Relaxed structures from a DFT study of the reaction H* → H(g) (desorption of a radical) at a surface As adatom on otherwise clean InAs(111)B-2×2

They can include metastable forms and reference structures, such as a clean host or a free molecule. Learned potentials proposed many of the starting structures, and made any amorphous part.

A slab (As48H19In36, net moment 1 μB), relaxed in r2SCAN+rVV10 with the first 45 atoms held:
103
Lattice="14.8993 0 0 7.4496 12.9031 0 0 0 27.5" pbc="T T F"
H 3.526 0.086 6
H 5.761 1.204 6
H 13.061 3.011 6
H 10.976 4.388 6
H 13.211 5.505 6
H 5.611 7.312 6
H 18.425 8.689 6
H 5.761 9.806 6
H 13.061 11.613 6
As 4.966 0 6.51
As 12.416 4.301 6.51
As 4.966 8.602 6.51
H 12.416 0 7.4
H 1.242 2.151 7.4
H 8.691 2.151 7.4
H 4.966 4.301 7.4
H 8.691 6.452 7.4
H 16.141 6.452 7.4
H 12.416 8.602 7.4
H 8.691 10.753 7.4
H 16.141 10.753 7.4
In 4.966 0 9.15
In 12.416 0 9.15
In 1.242 2.151 9.15
In 8.691 2.151 9.15
In 4.966 4.301 9.15
In 12.416 4.301 9.15
In 8.691 6.452 9.15
In 16.141 6.452 9.15
In 4.966 8.602 9.15
In 12.416 8.602 9.15
In 8.691 10.753 9.15
In 16.141 10.753 9.15
As 0 0 10.028
As 7.45 0 10.028
As 3.725 2.151 10.028
As 11.175 2.151 10.028
As 7.45 4.301 10.028
As 14.899 4.301 10.028
As 3.725 6.452 10.028
As 11.175 6.452 10.028
As 7.45 8.602 10.028
As 14.899 8.602 10.028
As 11.175 10.753 10.028
As 18.624 10.753 10.028
In 14.792 0.012 12.632
In 7.39 4.305 12.636
In 14.818 8.611 12.621
In 11.244 10.716 12.65
In 7.432 0.003 12.7
In 11.228 2.126 12.666
In 3.777 2.2 12.652
In 14.88 4.295 12.706
In 3.809 6.391 12.663
In 11.222 6.471 12.666
In 7.425 8.6 12.705
In 18.698 10.787 12.65
As 2.463 0.002 13.174
As 17.385 8.589 13.174
As 9.924 4.295 13.335
As 6.212 2.158 13.632
As 2.487 4.3 13.606
As 13.674 6.463 13.626
As 9.945 8.608 13.558
As 17.397 12.891 13.561
As 13.657 2.159 13.694
As 6.24 6.442 13.692
As 6.224 10.755 13.667
As 13.675 10.753 13.655
In 17.385 8.566 15.707
In 9.897 12.892 15.707
In 9.885 4.219 15.906
In 10.147 8.615 16.229
In 17.578 12.839 16.248
In 6.056 2.29 16.306
In 2.694 4.293 16.3
In 13.557 6.644 16.283
In 13.546 10.562 16.326
In 20.993 10.932 16.345
In 13.541 1.975 16.388
In 6.113 6.266 16.385
As 8.657 2.081 16.82
As 1.3 2.033 16.896
As 12.311 4.352 16.949
As 8.787 6.396 16.928
As 16.201 6.542 16.881
As 19.73 8.593 16.9
As 16.2 10.597 16.867
As 8.742 10.85 16.878
As 12.249 12.876 16.875
As 4.954 4.269 17.607
As 12.391 8.593 17.575
As 19.814 12.888 17.603
As 16.649 9.829 19.144
As 9.201 11.634 19.15
As 11.36 12.877 19.15
As 1.759 1.227 19.162
As 9.549 6.156 19.245
As 16.654 7.334 19.15
As 18.808 8.589 19.165
As 11.699 4.882 19.261
As 9.555 3.717 19.542
H 9.636 3.858 21.065
